compound, symmetry, case, theory, remark, ⁹¹Zr anisotropic hyperfine coupling constant b (A∥ = a + 2b) [MHz]
baddeleyite (ZrO2), -, "C interstitial, charge -1, spin 1/2, about C1 symmetry, nucleus: Zr with 7 O at 2.13 to 2.33 Å and 1 C at 2.19 Å, 2.19 Å from the atom with the most spin", PBEsol on HSE06 geometries, this charge is never the stable one; the isotropic part lacks core polarization, -3.71
ordered Hf0.5Zr0.5O2, "Pc, #7", "defect pair of an O self-interstitial and an O self-interstitial, polar orthorhombic phase, Hf and Zr in alternate (001) planes, charge -1, spin 1/2, about C1 symmetry, nucleus: Zr with 9 O at 2.04 to 2.82 Å, 2.1 Å from the atom with the most spin", HSE06, this charge is never the stable one; the isotropic part lacks core polarization, -0.85
ZrSiO4, I41/amd, "vacancy of Si, charge -1, spin 1/2, about C1 symmetry, nucleus: Zr with 8 O at 1.98 to 2.39 Å, 3.21 Å from the atom with the most spin", DD-PBE0 on HSE06 geometries, the state is in doubt; the isotropic part lacks core polarization, 0.13
quartz (SiO2), "P3221, #154", "defect pair of a substitutional Zr impurity at the Si site and an O vacancy, charge -1, spin 1/2, about C1 symmetry, nucleus: Zr with 3 O at 1.98 to 2.01 Å, part of the defect and with the most spin", DD-PBE0 on HSE06 geometries, "hardly checked against measurements for such a metal; the orbital term is left out, and may be large; the isotropic part lacks core polarization", 21.9